* 4H-SiC (#186), lithium atom occupying a silicon lattice site, polytype 4H, cubic (k) Si site, charge state -3, N<sub>def</sub> = 1E20 cm^-3, direction-averaged, carrier scattering of phonons omitted: r2SCAN + T-matrix and Boltzmann transport (remark: this method missed its lab check on dopants that give free carriers; the defect's scattering is probably a little low) κ<sub>lat</sub> at 300 K with the defect modeled as a pure force-constant perturbation 241 W/mK